Simulation summary

At the r2SCAN level, the (10-10) surface of CoNi2Zn (R-3m) (4.3 Å film) shows a mean NN distance of 2.392 Å, a film thickness (nucleus to nucleus) of 4.705 Å and a separation of the closest pair of atoms of 2.357 Å. At the HSE06 level, Pb_Ga in WCr4Ga (F-43m, cubic) (1 in 4) shows a D(E) averaged from about 0.4 eV below to about 0.4 eV above E_F of 0.436 states/eV per atom. At the PBEsol level, Sn_Ge in GeSi11 (C222, orthorhombic) (1 in 4) shows a calculated widest band gap in the vicinity of the Fermi level of 0.428 eV and a calculated energy separation between the highest filled and lowest empty states of 0.428 eV. At the HISS level, the Cs2GeCl5Br (1 0 0) surface (I4mm, tetragonal) (14.7 Å film) (remark: doubtful: it includes the strain energy of another functional's geometry) shows a surface formation energy of 0.10 J/m². At the vdW-DF-cx level, Sb_Mo in La2MoO5 (I4/m, tetragonal) (1 in 4) shows a M_tot per cell of 1 μ_B and a highest spin magnetic moment among all atomic sites of 0.382 μ_B. At the LDA level, the MgCdS2 (1 0 0) surface (P-4m2, tetragonal) (18.3 Å film) shows an electron affinity (EA) of 4.39 eV. According to rSCAN, the Mg2Cd2HgS5 (0 1 0) surface (Cm, monoclinic) (4.1 Å film) (remark: doubtful: it includes the strain energy of another functional's geometry) has a surface formation energy of 0.42 J/m². At the r2SCAN level, the LaZn2GaGe (0 1 0) surface (Imm2, orthorhombic) (4.3 Å film) shows a workfunction of 4.26 eV. According to r2SCAN, the full-Heusler TiNi2Sn (1 1 0) surface (4.3 Å film) has a mean NN distance of 2.459 Å, a film thickness (nucleus to nucleus) of 2.684 Å and a separation of the closest pair of atoms of 2.406 Å. At the HSE06 level, In_Al (next to 4 Sb) in GaAl2PSb2 (P3m1, trigonal) (1 in 18) shows a calculated energy separation between the highest filled and lowest empty states of 0.193 eV. At the r2SCAN level, neutral Ga_As (site 3 of 3) in Ga7As6Sb (Imm2, orthorhombic) (28-atom cell) shows a mean radial displacement of the defect's first coordination shell (positive outward) of -0.006 Å and a largest atomic shift in the host crystal of 0.136 Å. At the r2SCAN+D3(BJ)-ATM level, N substituting for O (next to 2 Bi) in BaBi4O6Br2 (I4/mmm) (1 in 12) shows a D(E) averaged from about 0.4 eV below to about 0.4 eV above E_F of 0.149 states/eV per atom. At the DD-RSH-CAM level, FeTaNbS6 (P1, triclinic) shows a calculated band gap of 1.88 eV. According to HSE06, the (110) surface of CoPtNi2Al4 (P4mm) (8.1 Å film) (remark: doubtful: it includes the strain energy of another functional's geometry) has a surface formation energy of 1.59 J/m². According to BLYP, Sr4PbS5 (I4/m, tetragonal) (remark: doubtful: it includes the strain energy of another functional's geometry) has a formation energy from the elements of -2.05 eV atom⁻¹. At the HSE06 level, RhPd6Pt2 (Immm, orthorhombic) shows a D(E) averaged from about 0.4 eV below to about 0.4 eV above E_F of 1.175 states/eV per atom and a mixing enthalpy with respect to I4/mmm RhPt8 and I4/mmm RhPd8 of -8.352 meV per atom. According to r2SCAN, the Sc3P2 (0 1 0) surface (Pnma, orthorhombic) (5.6 Å film) has a workfunction of 3.54 eV. According to MS2, SrGe2Br6 (C2/m, monoclinic) (remark: doubtful: it includes the strain energy of another functional's geometry) has a formation energy from the elements of -1.14 eV atom⁻¹. According to r2SCAN, the TaWCN (11-20) surface (P-6m2, hexagonal) (5.8 Å film) has a calculated band gap of 0.00 eV. At the PBEsol level, Al_Ga in La3Ga (P63/mmc, hexagonal) (1 in 6) shows a D(E) averaged from about 0.4 eV below to about 0.4 eV above E_F of 1.082 states/eV per atom. According to r2SCAN+rVV10, an atomically thin sheet of PbGeI4 (C2/m, monoclinic) (3 layers) has an average electron effective mass of 0.25 m_e. At the PBEsol level, a (0001) film of EuHg3 (about 8 Å thick, with Y for the outermost Eu) shows a mean NN distance of 3.122 Å, a separation of the outermost nuclei along the surface normal of 5.279 Å and a d_NN between a substituted site and the rest of the film of 3.054 Å. According to PBEsol, Ga4BNP4 (Cm) has an average electron effective mass of 0.32 m_e. At the AM05 level, the (110) surface of HfTa3Si2 (Fmm2) (8.8 Å film) (remark: doubtful: it includes the strain energy of another functional's geometry) shows a surface formation energy of 2.71 J/m². According to HISS, As_Se (site 4 of 4) in a sheet of Ge6SnSe8 (1 in 16) has a M_tot per cell of 1 μ_B and a highest spin magnetic moment among all atomic sites of 0.175 μ_B. According to r2SCAN, the LaCu2InO4 (11-20) surface (P-3m1, trigonal) (9.0 Å film) has an IP of 4.01 eV. At the PET-OMAD-S (machine-learned potential) level, Zn4Sn3SiP8 (C2, monoclinic) shows a V/N of 21.4 Å³ per atom. According to r2SCAN, Sn_Cd in CdCN2 (R-3m, rhombohedral) (1 in 8) has a calculated widest band gap in the vicinity of the Fermi level of 2.125 eV and a calculated energy separation between the highest filled and lowest empty states of 2.125 eV. According to r2SCAN, MgIrZn2 (I-4m2) has a formation energy from the elements of -0.30 eV atom⁻¹. At the HSE06 level, the Ca3Ga4Al2 (0 1 0) surface (C2/m, monoclinic) (6.6 Å film) shows a workfunction of 3.64 eV. At the r2SCAN level, the (110) surface of Ta2VFe (P4/mmm) (6.5 Å film) (remark: doubtful) shows a workfunction of 4.64 eV. At the r2SCAN level, La2Mn2Rh3B4 (Fmmm, orthorhombic) shows a D(E) averaged from about 0.4 eV below to about 0.4 eV above E_F of 0.298 states/eV per atom, a spin polarisation of the electronic states near the Fermi level of -31.57 %, a highest spin magnetic moment among all atomic sites of 2.012 μ_B and a mixing enthalpy with respect to Fmmm La2Mn5B4 and Fmmm La2Rh5B4 of -31.6 meV per atom.